Formula  Space group  Method  Shear modulus [GPa]  Young's modulus (Y) [GPa]
Ag₃F₆Sr  P2₁/c, monoclinic  r²SCAN  12  33
CaHf₁₅O₃₁  P1, triclinic  r²SCAN  94  245
Zr2CO  C2/c  r²SCAN  124  312
InS (indium monosulfide)  P6₃/mmc, hexagonal  r²SCAN+rVV10  17  44
CuPdSr₂  P2₁/m, monoclinic  r²SCAN  19  48
TaNb4C5  I4/m  r²SCAN  216  529
MgO₆TiTm₂  P2₁/c, monoclinic  r²SCAN+rVV10  103  263
Nb₅O₉Sr₂  P4/mmm, tetragonal  r²SCAN+rVV10  112  284
BaCo(PO4)F  P212121  r²SCAN+U  36  93
Rb₃Ta(O₂)₄ (rubidium tetraperoxotantalate)  I4̄2m, tetragonal  GGA-PBEsol  14  37
chalcopyrite lithium indium telluride  -  r²SCAN+rVV10  12  30
FeRh6B3  Cm  r²SCAN  66  182
rock-salt protactinium nitride  -  r²SCAN+rVV10  102  268
C₂GaTi₄  Cmcm, orthorhombic  r²SCAN+rVV10  123  301
ScCoGa3  Pm-3m  r²SCAN  63  158
Ba2TeCl2  P-3m1  r²SCAN+rVV10  15  39
Au₂F₈Ge  P1̄, triclinic  r²SCAN+rVV10  14  37
F₇KSc₂  Cmmm, orthorhombic  r²SCAN  38  99
Cu2MgGeSe4  I-42m  r²SCAN+rVV10  24  65
Pd₂Si (palladium silicide)  I4/mmm, tetragonal  r²SCAN  45  124
Ba3Lu2O6  I4/mmm  GGA-PBEsol  41  108
Sn₂Se₃ (tin sesquiselenide)  P3̄m1, trigonal  r²SCAN+rVV10  17  45
Cu₃GeMg₂  P6₃/mmc, hexagonal  r²SCAN  63  158
IrMn₃Zr₂  R3̄m, rhombohedral  r²SCAN  90  219